{"compound": "hexagonal Hf", "space_group": "No. 194", "system": "boron interstitial migration", "method": "r²SCAN", "remark": "this method missed its lab check on diffusivities", "diffusion barrier in the (001) plane without zero-point correction [eV]": 2.16, "migration energy Em within the (001) plane including zero-point energy [eV]": 2.12}
{"compound": "hexagonal Pd2Si", "space_group": "No. 189", "system": "chlorine interstitial migration, along the migration path, Cl displaces a host Pd atom and occupies its site", "method": "RPBE on rescaled r2SCAN geometries", "remark": "not checked against measurements; the whole cell distorts at a saddle, so it may depend much on the cell's size; the small cell strains the saddle, raising its energy; the barrier within one plane is at rougher settings; one hop wasn't confirmed by a DFT saddle, so a barrier may be higher; a lower path may have been missed", "diffusion barrier in the (001) plane without zero-point correction [eV]": 1.87, "diffusion barrier in the (001) plane with r2SCAN zero-point correction [eV]": 1.87}